Computed values

Formula	Space group	Method	Result
Y4ZrN5	I4/m	r²SCAN	Drude plasma frequency in the a direction 3.9 eV; c-axis plasma frequency 4.2 eV
Sn5Te6	R-3m, rhombohedral	PBEsol + spin-orbit coupling	Drude plasma frequency in the a direction 3.0 eV; c-axis plasma frequency 2.9 eV
YAgSn	P63mc	r²SCAN	plasma frequency 1.8 eV; Fermi velocity vF (rms) 0.49 ×10⁶ m/s; N(EF) for both spins 0.12 per eV per atom; λ 0.08; electron-phonon coupling parameter for transport 0.09; energy below which phonons contribute 50% of the transport coupling constant λtr 12 meV
Zr4Al11Ge	Pmmm, orthorhombic	r²SCAN	Drude plasma frequency in the a direction 4.8 eV; ωp (E ∥ b) 4.7 eV; c-axis plasma frequency 3.2 eV
UFe4Al8	I4/mmm, tetragonal	PBEsol	majority-spin plasma energy 1.2 eV; Fermi-level DOS of majority-spin electrons 0.66 per eV per atom; λ (majority spin) 0.24; majority-spin transport electron-phonon coupling constant 0.25; ωp for minority-spin electrons 1.8 eV; minority-spin electronic density of states N_↓(EF) 0.25 per eV per atom
MgAg4Al	Amm2, orthorhombic	r²SCAN	Drude plasma frequency in the a direction 7.5 eV; ωp (E ∥ b) 8.6 eV; c-axis plasma frequency 7.5 eV
MnCoRhGe	F-43m, cubic	PBEsol	majority-spin plasma energy 4.7 eV; Fermi-level DOS of majority-spin electrons 0.26 per eV per atom; λ (majority spin) 0.27; majority-spin transport electron-phonon coupling constant 0.27
alpha2-trititanium aluminide	-	r²SCAN	plasma frequency 2.2 eV; Fermi velocity vF (rms) 0.26 ×10⁶ m/s; N(EF) for both spins 0.48 per eV per atom; λ 0.22; electron-phonon coupling parameter for transport 0.24; energy below which phonons contribute 50% of the transport coupling constant λtr 24 meV
MgAu2Ga	P63/mmc	r²SCAN	Drude plasma frequency in the a direction 7.4 eV; c-axis plasma frequency 4.3 eV
epsilon-hafnium dihydride	I4/mmm, tetragonal	PBEsol + spin-orbit coupling	Drude plasma frequency in the a direction 3.5 eV; c-axis plasma frequency 3.6 eV
NbW5	Cmmm, orthorhombic	PBEsol + spin-orbit coupling	plasma frequency 6.7 eV; Fermi velocity vF (rms) 0.83 ×10⁶ m/s; ω_log 20 meV; Allen–Dynes root-mean-square phonon frequency ω2 22 meV; λ⟨ω²⟩ 96 meV²; energy below which phonons contribute 50% of the EPC constant λ 20 meV
Zr3Cu4Ge2	P-62m, hexagonal	r²SCAN	Drude plasma frequency in the a direction 2.1 eV; c-axis plasma frequency 2.2 eV
SrLaPd4In2	P-6m2	r²SCAN	plasma frequency 4.9 eV; Fermi velocity vF (rms) 0.69 ×10⁶ m/s; ω_log 9.0 meV; Allen–Dynes root-mean-square phonon frequency ω2 11 meV; λ⟨ω²⟩ 40 meV²; energy below which phonons contribute 50% of the EPC constant λ 9.0 meV
Sc3Cu3GeSi2	P-62m, hexagonal	r²SCAN	plasma frequency 2.2 eV; Fermi velocity vF (rms) 0.42 ×10⁶ m/s; N(EF) for both spins 0.16 per eV per atom; λ 0.12; electron-phonon coupling parameter for transport 0.13; energy below which phonons contribute 50% of the transport coupling constant λtr 21 meV
La4RuRh2	C2/m, monoclinic	r²SCAN	plasma frequency 2.6 eV; Fermi velocity vF (rms) 0.39 ×10⁶ m/s; N(EF) for both spins 0.46 per eV per atom; λ 0.40; electron-phonon coupling parameter for transport 0.40; energy below which phonons contribute 50% of the transport coupling constant λtr 8.7 meV
La3TiSb5	P6_3/mcm, hexagonal	r²SCAN	Drude plasma frequency in the a direction 2.0 eV; c-axis plasma frequency 4.5 eV
BaSc2Sb2O	P4/mmm, tetragonal	PBEsol + spin-orbit coupling	Drude plasma frequency in the a direction 1.7 eV; c-axis plasma frequency 2.9 eV
TiCuSi	Pnma, orthorhombic	r²SCAN	plasma frequency 2.7 eV; Fermi velocity vF (rms) 0.25 ×10⁶ m/s; N(EF) for both spins 0.57 per eV per atom; λ 0.27; electron-phonon coupling parameter for transport 0.29; energy below which phonons contribute 50% of the transport coupling constant λtr 25 meV
NbNi3	Pmmn, orthorhombic	r²SCAN	plasma frequency 3.5 eV; Fermi velocity vF (rms) 0.29 ×10⁶ m/s; N(EF) for both spins 0.65 per eV per atom; λ 0.29; electron-phonon coupling parameter for transport 0.28; energy below which phonons contribute 50% of the transport coupling constant λtr 22 meV
Y2NiCu	Amm2, orthorhombic	r²SCAN	plasma frequency 4.0 eV; Fermi velocity vF (rms) 0.46 ×10⁶ m/s; ω_log 13 meV; Allen–Dynes root-mean-square phonon frequency ω2 15 meV; λ⟨ω²⟩ 70 meV²; energy below which phonons contribute 50% of the EPC constant λ 14 meV
ScCo2Si2	I4/mmm, tetragonal	r²SCAN	plasma frequency 4.1 eV; Fermi velocity vF (rms) 0.47 ×10⁶ m/s; ω_log 27 meV; Allen–Dynes root-mean-square phonon frequency ω2 32 meV; λ⟨ω²⟩ 210 meV²; energy below which phonons contribute 50% of the EPC constant λ 25 meV
ZrNiP2	P4/nmm	r²SCAN	plasma frequency 3.9 eV; Fermi velocity vF (rms) 0.60 ×10⁶ m/s; N(EF) for both spins 0.24 per eV per atom; λ 0.33; electron-phonon coupling parameter for transport 0.38; energy below which phonons contribute 50% of the transport coupling constant λtr 20 meV
Ti3N	R-3c	r²SCAN	plasma frequency 2.8 eV; Fermi velocity vF (rms) 0.23 ×10⁶ m/s; N(EF) for both spins 0.76 per eV per atom; λ 0.56; electron-phonon coupling parameter for transport 0.59; energy below which phonons contribute 50% of the transport coupling constant λtr 26 meV
PrPd2As2	I4/mmm, tetragonal	r²SCAN	plasma frequency 4.5 eV; Fermi velocity vF (rms) 0.71 ×10⁶ m/s; N(EF) for both spins 0.30 per eV per atom; λ 0.58; electron-phonon coupling parameter for transport 0.58; energy below which phonons contribute 50% of the transport coupling constant λtr 7.6 meV
Co7Ir	Fm-3m	PBEsol	majority-spin plasma energy 3.8 eV; Fermi-level DOS of majority-spin electrons 0.38 per eV per atom; λ (majority spin) 0.25; majority-spin transport electron-phonon coupling constant 0.26; ωp for minority-spin electrons 4.6 eV; minority-spin electronic density of states N_↓(EF) 1.03 per eV per atom
NiAs-type IrSn	P6_3/mmc, hexagonal	PBEsol + spin-orbit coupling	plasma frequency 5.9 eV; Fermi velocity vF (rms) 0.76 ×10⁶ m/s; N(EF) for both spins 0.44 per eV per atom; λ 0.38; electron-phonon coupling parameter for transport 0.38; energy below which phonons contribute 50% of the transport coupling constant λtr 9.0 meV
MgRhB	P6_222, hexagonal	r²SCAN	plasma frequency 2.1 eV; Fermi velocity vF (rms) 0.30 ×10⁶ m/s; ω_log 20 meV; Allen–Dynes root-mean-square phonon frequency ω2 31 meV; λ⟨ω²⟩ 540 meV²; energy below which phonons contribute 50% of the EPC constant λ 17 meV
HfNi2Si2	I4/mmm	r²SCAN	plasma frequency 5.5 eV; Fermi velocity vF (rms) 0.58 ×10⁶ m/s; N(EF) for both spins 0.46 per eV per atom; λ 0.30; electron-phonon coupling parameter for transport 0.33; energy below which phonons contribute 50% of the transport coupling constant λtr 16 meV
YZn5	P6/mmm, hexagonal	r²SCAN	plasma frequency 5.4 eV; Fermi velocity vF (rms) 0.80 ×10⁶ m/s; N(EF) for both spins 0.29 per eV per atom; λ 0.40; electron-phonon coupling parameter for transport 0.40; energy below which phonons contribute 50% of the transport coupling constant λtr 12 meV
V7Ge	Pm-3, cubic	r²SCAN	plasma frequency 2.8 eV; Fermi velocity vF (rms) 0.20 ×10⁶ m/s; ω_log 24 meV; Allen–Dynes root-mean-square phonon frequency ω2 27 meV; λ⟨ω²⟩ 480 meV²; energy below which phonons contribute 50% of the EPC constant λ 26 meV
HfTa3C4	Pm-3m, cubic	PBEsol + spin-orbit coupling	plasma frequency 7.2 eV; Fermi velocity vF (rms) 0.88 ×10⁶ m/s; ω_log 24 meV; Allen–Dynes root-mean-square phonon frequency ω2 42 meV; λ⟨ω²⟩ 1200 meV²; energy below which phonons contribute 50% of the EPC constant λ 18 meV
ScTe4	P4/mcc, tetragonal	r²SCAN	Drude plasma frequency in the a direction 3.6 eV; c-axis plasma frequency 0.67 eV